We ran DFT (PBEsol) on CdClSbTe$_2$ [#12] and found that its direction-averaged hole mass m$_h$ (harmonic mean) is 0.558 mₑ, its arithmetic mean of the Voigt and Reuss shear moduli is 12.68 GPa, its Young's modulus E in the Hill approximation is 33.05 GPa, its Poisson's ratio (Voigt–Reuss–Hill average) is 0.303 and its polycrystalline longitudinal sound velocity is 2.791 km s⁻¹.

When Na2CN2 [C2/m] (-1% biaxial strain in the (001) plane) is calculated with TASK (remark: doubtful), the direction-averaged hole mass m$_h$ (harmonic mean) is 2.345 mₑ.

When AlGaSe$_3$ [#25] is calculated with DFT (r2SCAN), the direction-averaged hole mass m$_h$ (harmonic mean) is 0.832 mₑ.

When corundum-type In$_2$O$_3$ [#167] is calculated with BLYP, the direction-averaged hole mass m$_h$ (harmonic mean) is 1.706 mₑ.

We ran rVV10 on C$_2$HCl$_5$ [#62] and found that its direction-averaged hole mass m$_h$ (harmonic mean) is 3.123 mₑ.

When Al$_5$As$_4$InP$_2$ [#156] is calculated with r²SCAN+D3(BJ), the direction-averaged hole mass m$_h$ (harmonic mean) is 0.310 mₑ and the median photon energy hν for optical transitions is 4.853 eV.

We ran r²SCAN-L on CaMg$_5$Se$_6$ [#12] (under biaxial strain of +1.6% in the (100) plane, other dimensions fixed) and found that its direction-averaged hole mass m$_h$ (harmonic mean) is 0.462 mₑ, its strain energy E$_s$ is 4.791 meV atom⁻¹ and its mean in-plane stress σ$_∥$ (positive = tensile) is 2.304 GPa.

When O$_3$Se [#63] (under 2 GPa) is calculated with rev-vdW-DF2 (remark: doubtful), the direction-averaged hole mass m$_h$ (harmonic mean) is 2.409 mₑ.

We ran HSEsol on RbK5P2 [P3m1] (remark: doubtful) and found that its direction-averaged hole mass m$_h$ (harmonic mean) is 1.554 mₑ.

When LT-GePtTi ((110) in-plane biaxial strain of +1.2%) is calculated with DFT (r2SCAN), the direction-averaged hole mass m$_h$ (harmonic mean) is 0.609 mₑ, the strain energy E$_s$ is 4.383 meV atom⁻¹ and the mean in-plane stress σ$_∥$ (positive = tensile) is 3.271 GPa.

We ran DFT-LDA on I$_5$Nb [#2] (under 2 GPa) and found that its direction-averaged hole mass m$_h$ (harmonic mean) is 0.510 mₑ.

We ran HSE06+D3 on C$_6$H$_3$F$_3$ [#15] (under 3 GPa) (remark: doubtful) and found that its direction-averaged hole mass m$_h$ (harmonic mean) is 2.788 mₑ.

We ran HSE06+D3(BJ) on C$_4$H$_4$GaI$_3$N$_2$ [#2] ((001) in-plane biaxial strain of -1.6%) (remark: doubtful) and found that its direction-averaged hole mass m$_h$ (harmonic mean) is 2.133 mₑ.

When Cl$_6$SnZn [#149] is calculated with DFT (PBEsol), the direction-averaged hole mass m$_h$ (harmonic mean) is 0.895 mₑ, the arithmetic mean of the Voigt and Reuss shear moduli is 18.13 GPa, the Young's modulus E in the Hill approximation is 47.26 GPa, the elastic constant C$_{11}$ is 63.34 GPa and the elastic constant C$_{12}$ is 27.24 GPa.

When O$_5$PbSr$_4$ [#139] is calculated with TASK, the direction-averaged hole mass m$_h$ (harmonic mean) is 0.352 mₑ.

When As$_2$BaNa$_4$ [#166] (under biaxial strain of +3% in the (10-10) plane, other dimensions fixed) is calculated with HLE16, the direction-averaged hole mass m$_h$ (harmonic mean) is 0.506 mₑ.